First-principles data

| Compound | Space group | System | Method | Remark | Result |
|---|---|---|---|---|---|
| orthorhombic MnNi5 | Cmmm | Li in an interstitial position | r²SCAN | - | binding energy of one added Li atom -3.05 eV; voltage for one added Li atom -3.05 V; volume that one added Li atom takes up 12.6 Å³; change of the cell's net moment with one Li atom added -0.06 μB |
| Cd2TeSe | P-4m2 | interstitial Li | r2SCAN+rVV10 | - | binding energy of one added Li atom 0.41 eV; voltage for one added Li atom 0.41 V; volume that one added Li atom takes up 18.4 Å³; change of the cell's net moment with one Li atom added 0.00 μB |
| monoclinic Ni7Si3 | C2/m | Li in an interstitial position | r²SCAN | with the framework broken | binding energy of one added Li atom -2.06 eV |
| YSc3O6 | Ia-3 | interstitial Li | r²SCAN | - | binding energy of one added Li atom -0.84 eV; voltage for one added Li atom -0.84 V; volume that one added Li atom takes up 4.6 Å³; change of the cell's net moment with one Li atom added 0.00 μB |
| tetragonal Al8Ge | I4/mmm | Li in an interstitial position | r²SCAN | sensitive to the k-mesh, with the framework broken | binding energy of one added Li atom -1.46 eV |
| inverse spinel magnesium gallate | Imma | Li in an interstitial position | r²SCAN | may include the filling of a band | binding energy of one added Li atom -1.50 eV; voltage for one added Li atom -1.50 V |
| orthorhombic Ba4(CN2)N2 | Pnma | Li in an interstitial position | r²SCAN | may include the filling of a band, with the framework broken | binding energy of one added Li atom -1.09 eV |
| rhombohedral ordered In0.5Ga0.5O | R-3m | Li in an interstitial position | r²SCAN | may include the filling of a band | binding energy of one added Li atom 0.25 eV; voltage for one added Li atom 0.25 V |
| cubic Fe7Co | Im-3m | Li in an interstitial position | r²SCAN | - | binding energy of one added Li atom -4.39 eV; voltage for one added Li atom -4.39 V; volume that one added Li atom takes up 13.9 Å³; change of the cell's net moment with one Li atom added 0.32 μB |